crystal, symmetry, system, method, ionization potential [eV], observed
ordered Hf₀.₅Zr₀.₅S₂, #12, "two-dimensional structure, 2 layers", PBE0@PBE, 7.2, -
cubic SrF₂, #225, "(111) face, 13.3 Å film", PBEsol+D3(BJ), 7.4, "SrF2 (Fm-3m): ionisation energy 10.96 eV (printed as work function, counted from valence band top)"
InSb-I, -, "(110) face, 7.0 Å film", revPBE, 4.5, "ionisation energy 4.77 eV (single crystal, (110) face, photoelectric threshold)"
NbYO₄, #13, "(010) face, 10.8 Å film", hybrid DFT (HSE06), 8.1, -
ordered Cd₀.₂₅Zn₀.₇₅O, #156, "(112̄0) face, 5.0 Å film", DFT-PBE, 5.9, -
MoSe₂, -, two-dimensional structure, PW91, 5.5, -
KO₃Cl, -, "(010) surface slab, about 8 Å thick, with S for the outermost O", DFT (LDA), 6.3, -
CaAgAs, P63/mmc, "(11-20) surface, 11.1 Å film", DFT (r2SCAN), 4.2, -